First-principles data

formula  space group  method  result
KFe2OF5  P4/mmm, tetragonal  r2SCAN+U fit to orders  spin-wave bandwidth (total-energy mapping method) 82 meV; Curie-Weiss temperature from energy mapping -867 K; magnon velocity from energy mapping 25.3 km s⁻¹; mean-field T_N from exchange constants fitted to magnetic orderings 809 K
VF3  Imma, orthorhombic  r2SCAN+U+rVV10 fit to orders  spin-wave bandwidth (total-energy mapping method) 56 meV; Curie-Weiss temperature from energy mapping 56 K; magnon velocity from energy mapping 5.8 km s⁻¹